First-principles data

formula  case  functional  result
the reaction CH3NCCH* → CH2NCCH* + H* on Ru(10-11)  -  rev-vdW-DF2  C–H distance in the transition state, breaking bond 1.53 Å; ν‡ (magnitude of the imaginary frequency, fixed slab) 914 1/cm; net charge on the adsorbate at the saddle point (Bader partitioning) -0.82 e; ΔE_ZPE‡ for the forward reaction -0.15 eV
the reaction CCHCH2CCCH2CH2CO* + O* → CCHCHCCCH2CH2CO* + OH* on Ir(211)  -  rev-vdW-DF2  C–H distance in the transition state, breaking bond 1.41 Å; forming H-O bond distance at the TS 1.26 Å; ν‡ (magnitude of the imaginary frequency, fixed slab) 1549 1/cm; net charge on the adsorbate at the saddle point (Bader partitioning) -1.40 e; ΔE_ZPE‡ for the forward reaction -0.14 eV
H elimination step Mo(N(CH3)2)4(ad) → Mo(CH3NCH2)(N(CH3)2)3(ad) + H(ad) on Si-modified Mo(110) (14.3 Si adatoms/nm²)  surface cell area 1.75 nm²  rev-vdW-DF2  C–H distance in the transition state, breaking bond 1.73 Å; ν‡ (magnitude of the imaginary frequency, fixed slab) 204 1/cm; net charge on the adsorbate at the saddle point (Bader partitioning) 0.18 e; ΔE_ZPE‡ for the forward reaction -0.12 eV